Computed values

[RPBE] Mo3GaSi5 [Fmm2], (010) surface: RPBE ΔE_ads(*O) = -0.54 eV, RPBE ΔE_ads(*C) = 1.93 eV, ΔE_C* − ΔE_O* (RPBE) = 2.47 eV